formula, space group, theory, bulk modulus [GPa], measured
LiO3Zn2, C2/c, MACE-MPA-0 (machine-learned potential), 118, -
gallium vanadate, Cmmm, DFT (PBE), 176, -
Li2SnF6, P-31m, DFT (r2SCAN), 66, -
K2BiNbO6, P4/mmm, SevenNet-0 (machine-learned potential), 109, -
CSi2, P3m1, PET-OMat-S (machine-learned potential), 130, -
Mo, Im-3m, EAM (force field), 261, "bulk modulus = 262 GPa (bcc, single crystal, 300 K, adiabatic)"
CdMg2O4Zn, P4/mmm, DFT (PBEsol), 160, -
NiPd2Zn, Pmm2, SevenNet-0 (machine-learned potential), 165, -
B3InP4, P-4m2, DFT (PBEsol), 130, -
NiPt3Ge2Si2, Pm, MACE-MPA-0 (machine-learned potential), 159, -
Mn2O6TiZr, R3, rigid-ion Morse (force field), 139, -
Cu2NiSn, Pmmn, SevenNet-0 (machine-learned potential), 132, -